Computed values

HSE03 run on rhombohedral Bi2InO6Sc (R3), +6.75% [0001]/[11-20] shear strain finished: calculated band-gap energy = 3.87 eV
r2SCAN meta-GGA run on MoNbS4, two-dimensional crystal, +1.5% in-plane uniaxial strain perpendicular to the shortest lattice vector, other dimensions fixed finished: calculated band-gap energy = 0.00 eV
PBE+D3(BJ) run on Al7Ga2P3As6 (Cm), -4.5% uniaxial strain along [100], other dimensions held finished: calculated band-gap energy = 0.95 eV
DFT-LDA run on tetragonal ScVZn2 (P4/mmm), +1.2% [100]/[001] shear strain finished: calculated band-gap energy = 0.00 eV
GGA-PBE run on monoclinic HfSi4TiZr2 (Pm), biaxial ε_∥ = +2%, (001) plane finished: calculated band-gap energy = 0.00 eV
AM05 run on trigonal AlAs3GaIn (P3m1), keeping the InGaAlP3 lattice finished: calculated band-gap energy = 0.67 eV
PBE0@PBE run on monoclinic ordered Ge1.5Si1.5N4 (Pm), +3% [100]/[010] shear strain finished: calculated band-gap energy = 5.52 eV
GGA-PBE run on cubic BiHfKO6Sr (F-43m) finished: calculated band-gap energy = 1.26 eV
revPBE run on trigonal NiRu (P3m1) finished: calculated band-gap energy = 0.00 eV
PBEsol+SOC run on tetragonal BrCsIK (P4mm), biaxial ε_∥ = +1%, (100) plane finished: calculated band-gap energy = 3.64 eV
PBE0@PBE run on orthorhombic NbO5Ta (Pmm2) finished: calculated band-gap energy = 4.55 eV
SCAN run on hexagonal AgO3Y (P63cm), external pressure of 16 GPa finished: calculated band-gap energy = 0.00 eV
r²SCAN+D3(BJ) run on CaCl4Zn, two-dimensional crystal finished: calculated band-gap energy = 4.91 eV
GGA-PBE run on monoclinic LiNaNbO6Ta (C2), -0.5% [001] uniaxial strain finished: calculated band-gap energy = 3.85 eV
HSE06@PBE run on rhombohedral Ge2O6SnZr (R3m), external pressure of 3 GPa finished: calculated band-gap energy = 3.76 eV
HSE06@PBE run on HfGeSi4N8 (Pm), +2.4% biaxial strain in the (001) plane finished: calculated band-gap energy = 4.32 eV
HSEsol run on BiSbS3 (Cm) finished: calculated band-gap energy = 0.74 eV
PBEsol0 run on wurtzite aluminum antimonide finished: calculated band-gap energy = 2.13 eV; vs experimental value: AlSb (zincblende, F-43m): band gap = 1.6 eV (0 K)
rVV10 run on orthorhombic AlB2N3 (Fmm2) finished: calculated band-gap energy = 2.99 eV
GGA-PBEsol run on tetragonal HgMnTe2 (P-4m2), biaxial ε_∥ = +1.5%, (001) plane finished: calculated band-gap energy = 0.51 eV
GGA-PBE run on rhombohedral ClNi3PY2 (R3m), [0001] axis strained by +2%, remaining dimensions unchanged finished: calculated band-gap energy = 0.00 eV
AM05+U run on rhombohedral CrO3V (R3c) finished: calculated band-gap energy = 0.80 eV
HSE06 hybrid DFT run on orthorhombic aluminum thiophosphate (AlPS4) (I222), +2.4% equibiaxial strain in (001), other strain components zero finished: calculated band-gap energy = 3.59 eV
DFT-LDA run on rutile titanium dioxide, biaxial ε_∥ = -3%, (100) plane finished: calculated band-gap energy = 2.04 eV; vs experimental value: unstrained TiO2 (rutile, P42/mnm): band gap = 3.0 eV